Simulation summary

crystal	system	method	remark	minimum Co-Cu distance [angstrom]	Bader charge of the Co solute [e]	normal expansion relative to the clean grain boundary [angstrom]	local magnetic moment on the Co solute [μ_B]
fcc Cu Σ13 (320)[001] symmetric tilt GB with Co at the boundary	substituting for Cu, 4.34 solute atoms per nm²	r2SCAN	the solute's site lies off the boundary plane	2.66	0.26	0.01	1.92